DFT results

r2SCAN on HSE06 geometries run on zircon (ZrSiO4), phosphorus at the silicon position next to a zirconium vacancy defect, charge 0, spin 1/2, about C1 symmetry, nucleus: Si with 4 O at 1.60 to 1.70 Å, 1.7 Å from the atom with the most spin (remark: this charge is never the stable one; the isotropic part lacks core polarization) finished: isotropic ²⁹Si hyperfine coupling a = 34.2 MHz, axial ²⁹Si hyperfine coupling b (A∥ = a + 2b) = -0.89 MHz